DFT results

α-PbO2-type germanium dioxide in Pbcn, no. 60; PBEsol; length of lattice vector a 4.326 Å; unit-cell edge length b 5.346 Å; unit-cell parameter c 4.792 Å; density ρ 6.271 g/cm3; mean NN distance 1.875 Å; average distance from Ge to its 6 nearest neighbors 1.902 Å; vs measured: GeO2 (phase not stated): density = 4.228 g/cm³ (given as specific gravity)
monoclinic NiCu5(010) slab in C2/m, no. 12, 5.4 Å film; PBEsol; E_vac − EF 4.84 eV